Calculated properties

Within transition-state theory with Eckart tunneling on CCSD(T)//ωB97X-D3(BJ), the gas-phase protolysis SiF2I2 + HI → SiFI3 + HF (remark: the same calculation in ωB97M-V missed its lab check on rates; its basis overbinds saddles with such heavy atoms, so the barrier is probably too low) is found to have a log10 k at 100 °C (high-pressure limit, k in cm³ molecule⁻¹ s⁻¹) of -39.4, a log10 k at 200 °C (high-pressure limit, k in cm³ molecule⁻¹ s⁻¹) of -34.0, a log10 k at 300 °C (high-pressure limit, k in cm³ molecule⁻¹ s⁻¹) of -30.5 and a log10 k at 400 °C (high-pressure limit, k in cm³ molecule⁻¹ s⁻¹) of -28.0.
the gas-phase abstraction Cu(Me-amd) + Cl → Cu(CH3NC(CH3)NCH2) + HCl (Me-amd: N,N'-dimethylacetamidinate) was studied in transition-state theory with Eckart tunneling on PW6B95-D3(BJ)//ωB97X-D3(BJ) (remark: not checked against measurements; in ωB97M-V at 300 °C it's limited by collisions, so only an upper bound; overstated, as the saddle lies below the reactants; the pair may be trapped as a complex), where its log10 k at 100 °C (high-pressure limit, k in cm³ molecule⁻¹ s⁻¹) equals -9.4, its log10 k at 200 °C (high-pressure limit, k in cm³ molecule⁻¹ s⁻¹) equals -9.3, its log10 k at 300 °C (high-pressure limit, k in cm³ molecule⁻¹ s⁻¹) equals -9.3 and its log10 k at 400 °C (high-pressure limit, k in cm³ molecule⁻¹ s⁻¹) equals -9.3.